Simulation summary

According to DFT (r2SCAN), Mg on In's site next to P on In's site in zinc-blende InP (space group F-43m) (charge 0, C1 symmetry, local vibrational mode: the 8th highest of 12 found about its light atoms, in a phonon gap) (remark: further local modes may be missing) has a fraction of the mode's kinetic energy localized on the defect's Mg atom of 0.23, a fraction of the mode's kinetic energy localized on the defect's P atom of 0.11, a fraction of the mode's kinetic energy on a P atom 2.51 Å from the defect's Mg atom of 0.07, a fraction of the mode's kinetic energy on a P atom 2.55 Å from the defect's Mg atom of 0.05, an E_kin(atom)/E_kin(mode) for one P at 2.30 Å from the defect P of 0.05 and a kinetic energy fraction of the mode localized on an In atom near the defect of 0.05.
According to RPBE//rev-vdW-DF2, the reaction Si3H8* → SiH3SiH2SiH2* + H* on Ni/Si-terminated NiSi(111) precovered with 1.9 (Cp) per nm² (1.54 nm² cell) (remark: getting through the layer probably has a higher barrier) has an activation barrier for the back reaction starting from separately adsorbed products of 1.52 eV and a transition-state energy referenced to the vapour-phase reactant of 0.62 eV.
According to PBEsol on HSE06 geometries, Au on Si's site next to Sb on Si's site in diamond cubic Si (space group Fd-3m) (charge +1, spin 1/2, about Cs symmetry, nucleus: Si with 3 Si at 2.31 to 2.40 Å and 1 Au at 2.41 Å, 4.02 Å from the atom with the most spin, mean of 2 alike) (remark: the ground state is unsure; the isotropic part lacks core polarization) has an isotropic ²⁹Si hyperfine parameter A_iso of -9.85 MHz and an anisotropic HF interaction constant b for ²⁹Si (defined by A∥ = a + 2b) of -5.23 MHz.
According to r²SCAN on r²SCAN+rVV10 geometries, an N atom (bonded to 2 C and Zr) of intact adsorbed ZrCp(NMe2)3 on bare monoclinic HfO2(-111) (coverage 0.76 per nm²) has a ground-state Bader charge of N of -1.25 e, a final-state Bader charge of N, including the core-hole charge of -1.20 e and an adsorbate's uptake of Bader electrons in response to core ionisation (overstates the charge transfer) of 0.18.
According to hybrid DFT (HSE06), the Ag_{Zr} defect in m-zirconium dioxide (spin magnetic moments of 1 and 0 μB in charge states -2 and -3, respectively) has a mass-weighted structural difference ΔQ = (Σ mi ΔR_i²)^½ between charge states -2 and -3 of 4.84 amu^½ Å and a largest single-atom relaxation between charge states -2 and -3 of 0.43 Å.
According to ωB97M-V/SMD//B3LYP-D4, the SiF3-OSiH3 cluster model of SiO2 at the second transition state of silicon–oxygen bond scission by OH⁻ in aqueous medium (4 further explicit waters, etchant at 1 mol/L, associative path; at this point: Si-O forms) has a Wiberg bond index of the Si–O bond to the leaving group of 0.63, a partial charge on the central Si from IAO population analysis of 1.96 e, a charge of the departing O atom in the intrinsic atomic orbital basis of -1.03 e and a Wiberg bond order of the Si–O bond being formed of 0.14.
According to HISS, interstitial H near the interface of Al2O3 on cation-terminated In0.5Ga0.5As(001) (0.6 Å into the amorphous Al2O3 from interface 1, the upper cation-terminated (001) face of In0.5Ga0.5As against Al2O3, bonded to 1 O at charge +1, bonded to 1 O at charge -1, Fermi level at the VBM of In0.5Ga0.5As, against H2 molecules) (remark: one site in one model; not checked against measurements) has a formation energy, charge state +1 of -0.84 eV.
At the rev-vdW-DF2 + harmonic transition-state theory level, hydrogen out-diffusion at the Si-terminated MnP-type RhSi(011) surface (axes b < a < c, the most weakly bound atom of an adsorbed layer of 10.1 H atoms/nm² (8 per cell), with the others left on the surface, from its most stable site 2.15 to 4.3 Å deep to that up to 2.15 Å deep, no tunneling) (remark: not checked against measurements) shows a log₁₀[k(200 °C)/s⁻¹] of 9.5, a log₁₀[k(300 °C)/s⁻¹] of 10.2 and a log₁₀[k(400 °C)/s⁻¹] of 10.6.
According to PBEsol on r²SCAN geometries, Zr_i in amorphous TiB2 (largest-void insertion with ionic relaxation, mean of the per-site values) (remark: the same calculation in r2SCAN missed its lab check; a learned potential made the glass; an estimate, as the glass settled further at some sites; single hops understate the barrier to diffusion) has an E_sol at the TS of the minimum-barrier hop (vs. bulk Zr) of 2.46 eV.
At the rev-vdW-DF2 level, Ru(CH2CHCHCH2)(PhEt) adsorbed on Ru(0001) precovered with 5.0 O per nm² (1.59 nm² cell, PhEt: ethylbenzene) (remark: a pose with a barely broken bond is lower; an adsorbed state may be short-lived) shows an adsorbate net charge from Bader charge analysis of -0.12 e, a change in surface work function after adsorption of -1.20 eV and a maximum harmonic vibrational wavenumber of the adsorbate of 3094 cm-1.
At the rev-vdW-DF2 level, a single Bi adatom on clean MgO(100) (remark: the same calculation in r2SCAN+rVV10 missed its lab check on metal adatoms) shows an Eb of the adatom relative to the free atom (negative = bound) of -0.526 eV.
According to PBEsol ΔSCF on r²SCAN+rVV10 geometries, an N atom (bonded to 2 C and Si) of intact adsorbed SiMe2(NMe2)2 on fluorinated wurtzite ZnO(10-10) slab, 11.9 F per nm² (θ = 0.75 nm⁻²) (remark: not checked against measurements; the surface is metastable, as it has a lower form; a bond of the surface opens) has a N 1s core-level shift with respect to N bound to 2 C and Si in gaseous bis(dimethylamino)dimethylsilane of 1.40 eV.
According to PBE0-D3(BJ) on r²SCAN+rVV10 geometries, the reaction Ge-Se + H2S → Ge-SH + H-Se of one molecule with one Ge-Se bond in amorphous phase of GeSe2 (scission of a representative 2.36 Å bond, with 4 Se around the attacked germanium and 2 Ge subtending 102° at the leaving selenium) (remark: barely checked against measurements; a learned potential made the glass; probably about 0.2 eV too low, to judge by coupled cluster on molecules) has an energy of the transition state with respect to the separated reactants (free molecule and glass) of 0.90 eV and a barrier height from the molecule's lowest-energy configuration adjacent to the bond of 0.68 eV.
At the rev-vdW-DF2 level, Ir(cod)Cp adsorbed on Ir(100) (cod: 1,5-cyclooctadiene) shows a nearest surface Ir distance from adsorbate C of 2.16 Å, a longest Ir-C bond length in the adsorbate of 2.36 Å and a maximum C-C bond length within the adsorbate of 1.54 Å.
At the ωB97X-D3(BJ) level, gas-phase ligand exchange between Ta(CH3)3Cl2 and SiCl(CH3)3 to form Ta(CH3)2Cl3 and Si(CH3)4 shows a ΔS‡ (298 K, 1 bar, singlet path, vs. separated reactants) of -204.0 J/(mol K) and a ΔZPE‡ (singlet, relative to separated reactants) of 10.9 kJ/mol.
At the hybrid DFT (HSE06) level, the Hf_{Al}–Hf_{Al} center in wurtzite aluminum nitride (space group P63mc) (charge -1, spin 1/2, about Cs symmetry, nucleus: Al with 4 N at 1.77 to 1.90 Å, 3.32 Å from the atom with the most spin) shows an aluminum-27 nuclear quadrupole coupling eQV_zz/h of -5.09 MHz, a nuclear quadrupole coupling asymmetry η of 0.80, a net spin within the atom's Voronoi cell of 0.010 electrons, a l = 0 projected spin population in the atom's PAW sphere of 0.004 electrons, a Np↑ − Np↓ in the atom's PAW sphere of 0.005 electrons and a d-orbital spin population in the atom's PAW sphere of 0.001 electrons.
According to r²SCAN molecular dynamics, the recoil ejection of AlCl from the surface of aluminum (111) (clean starting surface, added chlorine coverage 14.5 nm⁻²) (kick along the outward normal to the group fragment of 1 Al and 1 Cl as a whole with ligands that it shared with its neighbours, which has 8 Al-Al and 1 Cl-Al bonds to the surface and whose Al lies 5.68 Å below the highest atom, 0.83 nm² cell at 0 K, one trajectory after a recoil of 11.31 eV, the departing fragment being the kicked atoms with any ligands that hung on them, less any that have broken away) has a departing fragment's kinetic energy normal to the surface at 8.97 fs of 10.71 eV, a departing fragment's kinetic energy normal to the surface at 18.46 fs of 9.14 eV, a departing fragment's kinetic energy normal to the surface at 28.52 fs of 6.57 eV, a departing fragment's kinetic energy normal to the surface at 41.18 fs of 3.58 eV, a departing fragment's kinetic energy normal to the surface at 59.81 fs of 1.76 eV and a departing fragment's kinetic energy normal to the surface at 83.73 fs of 1.10 eV.
At the DFT (r2SCAN) level, niobium diffusing by the vacancy mechanism in tungsten (space group Pm-3n) (on the W sublattice, in a pair with one W vacancy) shows a QTAIM (Bader) net atomic charge of Nb at the saddle point of 0.75 e, a m_Nb at the TS of 0 μB, a relaxation volume at the saddle point of -4.0 Å^3 and a minimum Nb-W distance at the transition state of 2.53 Å.
According to DFT (r2SCAN), tantalum trialuminide (space group I4/mmm) (D0₂₂, isotropic in-plane tension of (100), free to relax along the normal) has a mean in-plane true stress σ∥ (biaxial ε = 0.8%) of 2.31 GPa, a mean in-plane true stress σ∥ (biaxial ε = 2%) of 5.44 GPa, a mean in-plane true stress σ∥ (biaxial ε = 4%) of 9.90 GPa, a mean in-plane true stress σ∥ (biaxial ε = 6%) of 13.3 GPa and a mean in-plane true stress σ∥ (biaxial ε = 8%) of 15.7 GPa.
At the hybrid DFT (HSE06) level, an O vacancy near the interface of amorphous La2O3 on amorphous SiO2 (4.0 Å into the amorphous La2O3 from interface 2, at a site bonded to 4 La) (remark: one site in one model; the glass itself may hold the carrier; the defect moves or rebonds away from this site; not converged with the cell's size; a lower structure may be missing; this method missed its lab check; includes rebonding) shows a mass-weighted atomic displacement on charge capture or emission, ΔQ (+2/0) of 32.9 amu^½ Å.
At the hybrid DFT (HSE06) level, the F_{O}–V_{Si} center in zircon (ZrSiO4) (charge 0, spin 1/2, about Cs symmetry, nucleus: Si with 4 O at 1.62 to 1.63 Å, 3.38 Å from the atom with the most spin) (remark: the isotropic part lacks core polarization) shows an isotropic ²⁹Si hyperfine parameter A_iso of 0.19 MHz and an anisotropic HF interaction constant b for ²⁹Si (defined by A∥ = a + 2b) of -0.38 MHz.
According to DD-PBE0 on HSE06 geometries, S on O's site in HfZrO4 (space group Pc) (polar orthorhombic phase, Hf and Zr in alternate (001) planes, charge -1, spin 1/2, on the O site with 1 Hf and 2 Zr at a mean 2.11 Å, about C1 symmetry, nucleus: S with 2 Zr at 2.37 to 2.41 Å, 2 Hf at 2.47 to 3.00 Å and 2 O at 2.62 to 2.72 Å, part of the defect, 2.37 Å from the atom with the most spin) (remark: the isotropic part lacks core polarization) has an isotropic hyperfine parameter a for ³³S of -3.61 MHz and a ³³S anisotropic hf interaction constant b (A_parallel = a_iso + 2b) of -0.21 MHz.
According to B3LYP-D4/C-PCM, the third transition state in the aqueous cleavage of the Si-Si bond of SiH(OSiH3)2-SiH3 (a cluster model of silicon's native oxide) by OH⁻ with N(CH3)4⁺ (3 further explicit waters, etchant at 1 mol/L, its parts already together, associative path; at this point: H transfer) has a Si(central)–Si(leaving) bond length of 4.029 Å and an imag. freq. (abs. value) of 974 cm-1.
According to LAK on r²SCAN geometries, an O atom (bonded to 3 In; 2.79 Å from the defect) at an O vacancy holding one H (charge -1; as H on metal; the missing O was bonded to 2 In and 1 Ga; nearest metals Ga at 1.9 Å, In at 2.2 Å, In at 2.3 Å, In at 3.0 Å and In at 3.6 Å) in amorphous In-Ga-O with In:Ga = 2:1 (remark: such values missed their lab check; a learned potential made the glass; it may ionize in a larger cell; metals trap two of the electrons, and in HSE06 such forms are almost never as stable as charge +1; includes a lasting rearrangement of the glass) has a ¹⁷O QCC (C_Q) of 5.06 MHz.